Calculated properties

We ran vdW-DF2 on Ba3PtN (space group Pm-3m, #221) and found that its density of states N(E) averaged over approximately E_F ± 0.2 eV is 0.581 states/eV per atom, its G_VRH is 17.24 GPa, its Hill-averaged Young's modulus is 44.45 GPa, its second-order elastic constant C11 is 69.82 GPa, its second-order elastic constant C12 is 17.88 GPa and its second-order elastic constant C44 is 13.03 GPa.